{"compound": "Zr6CN", "space_group": "P-31c", "system": "neutral point defect N_i, 32-atom cell, from the pure elements", "method": "r2SCAN", "E_f [eV]": -3.84}
{"compound": "Ge2Sb4STe7", "space_group": "Cm", "system": "neutral Sb vacancy (site 1 of 4), 42-atom cell, from the pure elements", "method": "HSE06", "remark": "doubtful: it includes the strain energy of another functional's geometry", "E_f [eV]": 1.56}
{"compound": "Pd3Sn", "space_group": "I4/mmm", "system": "neutral point defect H_i, 32-atom cell, Pd-rich", "method": "PET-OMAD-S (machine-learned potential)", "E_f [eV]": 0.22}
{"compound": "URuB4", "space_group": "Cmmm", "system": "neutral point defect v_B (site 2 of 3), 24-atom cell, from the pure elements", "method": "r2SCAN", "remark": "doubtful", "E_f [eV]": 1.48}
{"compound": "MgIn2Se4", "space_group": "Fd-3m", "system": "neutral Mg interstitial, 28-atom cell, from the pure elements", "method": "r2SCAN", "E_f [eV]": 0.17}
{"compound": "Co5Se8", "space_group": "I-4m2", "system": "neutral point defect H_i, 26-atom cell, Se-rich", "method": "LDA", "remark": "doubtful: it includes the strain energy of another functional's geometry", "E_f [eV]": -0.23}
{"compound": "Ba4Ga", "space_group": "I4/m", "system": "neutral point defect v_Ba, 25-atom cell, Ga-rich", "method": "r2SCAN", "E_f [eV]": 0.83}
{"compound": "MgZn3SeTe3", "space_group": "Cm", "system": "neutral point defect v_Te (next to 4 Zn), 32-atom cell, from the pure elements", "method": "HSE06", "remark": "doubtful: it includes the strain energy of another functional's geometry", "E_f [eV]": 3.43}
{"compound": "Ga3AlSb4", "space_group": "C2221", "system": "neutral point defect v_Ga (site 2 of 2), 32-atom cell, from the pure elements", "method": "HSE06", "remark": "doubtful: it includes the strain energy of another functional's geometry", "E_f [eV]": 3.20}
{"compound": "Sc2Co2Si", "space_group": "P-1", "system": "neutral Co vacancy, 30-atom cell, from the pure elements", "method": "PET-OMat-S (machine-learned potential)", "E_f [eV]": 1.45}
{"compound": "RbCrSe2", "space_group": "R3m", "system": "neutral point defect Cu_i, 28-atom cell, from the pure elements", "method": "HSE06", "remark": "doubtful: it includes the strain energy of another functional's geometry", "E_f [eV]": 1.50}
{"compound": "Mg2LaSi2", "space_group": "I4/mmm", "system": "neutral point defect La_Mg, 25-atom cell, from the pure elements", "method": "mBEEF", "remark": "doubtful: it includes the strain energy of another functional's geometry", "E_f [eV]": 0.79}
{"compound": "Cu7GaAl4", "space_group": "P-1", "system": "neutral point defect Ga_Al (next to 4 Al and 8 Cu), 24-atom cell, from the pure elements", "method": "LDA", "remark": "doubtful: it includes the strain energy of another functional's geometry", "E_f [eV]": 0.28}
{"compound": "MnNi14As", "space_group": "P4/mmm", "system": "neutral point defect v_Ni (site 5 of 5), 32-atom cell, from the pure elements", "method": "BEEF-vdW", "remark": "doubtful: it includes the strain energy of another functional's geometry", "E_f [eV]": 1.08}
{"compound": "Hf2MoN3", "space_group": "P-6m2", "system": "neutral Hf-on-Mo antisite, 48-atom cell, from the pure elements", "method": "HSE06", "remark": "doubtful: it includes the strain energy of another functional's geometry", "E_f [eV]": -4.92}
{"compound": "chalcopyrite AgAlS2", "space_group": "I-42d", "system": "neutral point defect v_Al, 40-atom cell, from the pure elements", "method": "TM", "remark": "doubtful: it includes the strain energy of another functional's geometry", "E_f [eV]": 5.66}
{"compound": "MgHgZn3Te5", "space_group": "Cm", "system": "neutral Zn vacancy (site 2 of 3), 30-atom cell, from the pure elements", "method": "vdW-DF-cx", "remark": "doubtful: it includes the strain energy of another functional's geometry", "E_f [eV]": 2.08}
{"compound": "Mn2FePdNi8", "space_group": "Amm2", "system": "neutral point defect Fe_Ni (site 5 of 5), 24-atom cell, from the pure elements", "method": "PBEsol", "E_f [eV]": 0.43}
{"compound": "Ti3Ta2Nb2Ru7", "space_group": "Pm", "system": "neutral point defect v_Ta (site 1 of 2), 28-atom cell, from the pure elements", "method": "vdW-DF", "remark": "doubtful: it includes the strain energy of another functional's geometry", "E_f [eV]": 1.29}
{"compound": "VB", "space_group": "Pnma", "system": "neutral point defect Va_B, 32-atom cell, V-rich", "method": "PET-OMat-S (machine-learned potential)", "E_f [eV]": 1.26}
{"compound": "Ta2W2Mo3P7", "space_group": "P3m1", "system": "neutral point defect Ta_i, 56-atom cell, from the pure elements", "method": "HSE06", "remark": "doubtful: it includes the strain energy of another functional's geometry", "E_f [eV]": 6.94}
{"compound": "Cs2PtHgBr6", "space_group": "I4/mmm", "system": "neutral point defect v_Br (next to 1 Pt), 30-atom cell, from the pure elements", "method": "PET-OMat-S (machine-learned potential)", "E_f [eV]": 1.92}
{"compound": "CdHg2ZnTe4", "space_group": "P-42m", "system": "neutral point defect Hg_Cd, 32-atom cell, from the pure elements", "method": "SOGGA", "remark": "doubtful: it includes the strain energy of another functional's geometry", "E_f [eV]": 0.39}
{"compound": "AlB2-type VB2", "system": "neutral point defect C_i, 24-atom cell, B-rich", "method": "rSCAN", "remark": "doubtful: it includes the strain energy of another functional's geometry", "E_f [eV]": 6.09}